Computed values

At the r²SCAN level, trigonal Ag2ScInO4 [P-3m1, trigonal] shows an electron density of states mass of 0.41 m_e, an effective density of conduction states at 300 K of 6.5e+18 per cm³, a distance to the next conduction band of 2.09 eV, a hole mass of 1.2 m_e, a hole density of states mass of 5.6 m_e and an effective density of valence states at 300 K of 3.3e+20 per cm³.
At the r²SCAN level, BaPt2Zn9 [I41/amd] shows a states at Fermi level with spin-orbit coupling of 0.44 per eV per atom.
At the r²SCAN level, Sc5Au4Sn [P4/mmm] shows a states at the Fermi level of 0.67 per eV per atom.
According to r²SCAN, Zn5In2S8 [I-4m2] has a distance to the next valence band of 0.01 eV.
At the r²SCAN level, Sc6AgC3 [P21/m] shows an elastic constant (C46) of -15.6 GPa.
At the HSE06 level, orthorhombic Fr2VS2 [Ibam, orthorhombic] shows a calculated band gap of 1.42 eV.
At the r²SCAN level, cubic Pd2AgBi [Fm-3m, cubic] shows a bulk modulus of 120 GPa.
At the r²SCAN level, cubic Zr6In2N [Fm-3m, cubic] shows a colour CIELAB (L*) of 75, a colour CIELAB (a*) of -1, a colour CIELAB (b*) of -6 and a colour CIELAB (C*) of 6.
At the r²SCAN level, dehydrated K-natrolite (K2Al2Si3O10) shows a distance to the next valence band of 0.00 eV.
At the r²SCAN level, monoclinic WCoB [P21/m, monoclinic] shows an absorption of a small sphere in water (400 to 700 nm) of 9.8 μm²/μm³ and an absorption of a small sphere in water (700 to 1350 nm) of 3.0 μm²/μm³.
According to r²SCAN+U, rhombohedral Ag2NiNpO6 [R-3, rhombohedral] has a sizes of spin moments (with spin-orbit coupling, Ni) of 1.59 μB, a sizes of spin moments (with spin-orbit coupling, Np) of 0.20 μB and a net spin moment (with spin-orbit coupling) of 1.05 μB per formula unit.
At the r²SCAN level, monoclinic La2MgSnO6 [P21/c, monoclinic] shows a gap slope with pressure of 55.8 meV/GPa, a calculated gap slope with log volume of -8.21 eV, a calculated least direct gap slope with log volume of -8.70 eV and a hydrostatic bulk modulus of 147 GPa.